First-principles data

crystal  system  theory  remark  result
zvyagintsevite (Pd3Pb)  at the r2SCAN equilibrium geometry  LAK + Boltzmann transport with a constant relaxation time  the same calculation in r2SCAN missed its lab check on Hall coefficients for a constant mean free path  ordinary weak-field Hall coefficient at 295 K (negative if electron-like) 29.0 ×10⁻¹⁰ m³/C
amorphous InGaZnO4  O atom (bonded to 1 In, 1 Ga and 1 Zn; 3.14 Å from the defect) at an O vacancy holding one H (charge -1; as H on metal; the missing O was bonded to 1 In, 1 Ga and 1 Zn; nearest metals Zn at 2.0 Å, In at 2.1 Å, Ga at 2.2 Å, Ga at 2.6 Å and Ga at 2.9 Å)  r²SCAN  not checked against measurements; a learned potential made the glass; it may ionize in a larger cell; metals trap two of the electrons, and in HSE06 such forms are almost never as stable as charge +1; without the cell's charged background, about 0.2 eV higher per unit of positive charge; with the core hole its sign may differ  initial-state O 1s binding-energy shift (relative to its element's mean in the defect-free film) -0.28 eV; initial-state O 1s binding-energy shift (relative to the same atom without the defect) 0.06 eV